Calculated properties

r2SCAN+rVV10 gives Y2TaPdS6 [R-3m] (remark: the magnetic order is undecided) a maximum local magnetic moment of 0.97 Bohr magnetons, a μ0M of 0.05 T and an absolute value of the spin polarization at EF of 100 %.